{"compound": "tetragonal perovskite barium titanium oxide", "system": "H_i center, with the pure elements as reservoirs", "method": "rev-vdW-DF2 with HSE06 band edges", "remark": "the perfect host is probably unstable at 0 K; a lower state may be missing; not checked against measurements", "defect formation energy E^f for a mid-gap Fermi level [eV]": -0.32, "favoured charge state with the Fermi energy at the middle of the band gap [e]": 1}
{"compound": "CdI2-type hafnium disulphide", "system": "As_Hf center, with the pure elements as reservoirs", "method": "r²SCAN+rVV10 with HSE06 band edges", "remark": "not checked against measurements", "defect formation energy E^f for a mid-gap Fermi level [eV]": 5.40, "favoured charge state with the Fermi energy at the middle of the band gap [e]": -1}